Simulation summary

crystal, symmetry, case, theory, surface energy [J/m²]
Mo2N, R-3m, "(10-11) surface, 9.8 Å film", PBEsol, 2.6